First-principles data

Crystal  Functional  Remark  Result
a-SiO₂-GeO₂-CaO (34 mol% GeO₂ and 11 mol% CaO, balance SiO₂)  r²SCAN+rVV10  a learned potential made the glass  harmonic heat capacity (500 K) 0.787 J/(g K); harmonic heat capacity (600 K) 0.830 J/(g K)
amorphous ZrO₂/ZnO/In₂O₃-doped SnO₂ (11.5 mol% ZrO₂, 5.2 mol% ZnO and 4.7 mol% In₂O₃)  r²SCAN+rVV10  a learned potential made the glass; this method failed its lab check; its conductivities tend to be low  Allen-Feldman thermal conductivity (600 K) 0.958 W/(m K)
a-Ge₃₇Se₄₄.₁Te₁₈.₉  a learned potential  -  density 4.549 g/cm³; number density 31.925 atoms/nm³; mean coordination 2.756
a-Si₀.₅₃Al₀.₄₇OxNy (N/(N+O) = 0.5)  r²SCAN+rVV10  a learned potential made the glass; this method failed its lab check; its conductivities tend to be low  Allen-Feldman thermal conductivity at 300 K 1.29 W/(m K); thermal diffusivity at 300 K 0.592 mm²/s
amorphous Sb43Ge11Se25Te21  r²SCAN+rVV10  a learned potential made the glass; this method failed its lab check; its conductivities tend to be low  Allen-Feldman thermal conductivity at 300 K 0.158 W/(m K); thermal diffusivity at 300 K 0.125 mm²/s
a-S₃₁Sb₁₅Se₅₄  r²SCAN+rVV10  a learned potential made the glass; this method failed its lab check; its conductivities tend to be low  Allen-Feldman thermal conductivity (100 K) 0.129 W/(m K); Allen-Feldman thermal conductivity (150 K) 0.135 W/(m K); Allen-Feldman thermal conductivity (200 K) 0.137 W/(m K); Allen-Feldman thermal conductivity (250 K) 0.138 W/(m K); Allen-Feldman thermal conductivity (400 K) 0.140 W/(m K); Allen-Feldman thermal conductivity (500 K) 0.140 W/(m K)
amorphous Al₂O₃-doped ZnO (16.3 mol% Al₂O₃)  r²SCAN+rVV10  a learned potential made the glass  density 4.71 g/cm³
a-As₄₂Se₁₉Te₃₉  r²SCAN+rVV10  a learned potential made the glass  mean Born charge (As) 1.08 e; mean Born charge (Se) -1.38 e; mean Born charge (Te) -0.45 e
a-In₂O₃-ZnO-Ga₂O₃-SiO₂ (29 mol% ZnO, 9.7 mol% SiO₂ and 8.9 mol% Ga₂O₃, balance In₂O₃)  r²SCAN+rVV10  a learned potential made the glass  harmonic heat capacity (500 K) 0.463 J/(g K); harmonic heat capacity (600 K) 0.477 J/(g K)
amorphous Ge41As21Te22Se16  r²SCAN with HSE06's shift  a learned potential made the glass  refractive index at 1550 nm 4.280
a-Zn₀.₈Ge₀.₂O₁.₂  r²SCAN+rVV10  a learned potential made the glass  harmonic heat capacity (100 K) 0.238 J/(g K); harmonic heat capacity (150 K) 0.333 J/(g K); harmonic heat capacity (200 K) 0.405 J/(g K); harmonic heat capacity (250 K) 0.458 J/(g K); harmonic heat capacity (300 K) 0.497 J/(g K); harmonic heat capacity (400 K) 0.547 J/(g K)
an amorphous solid of 65.0% SiO2, 5.0% B2O3, 17.6% Na2O, 7.5% CaO, 4.9% MgO by moles  r²SCAN+rVV10  a learned potential made the glass  mean Born charge (B) 2.03 e; mean Born charge (Ca) 2.30 e; mean Born charge (Mg) 1.91 e; mean Born charge (Na) 1.08 e; mean Born charge (O) -1.61 e; mean Born charge (Si) 3.03 e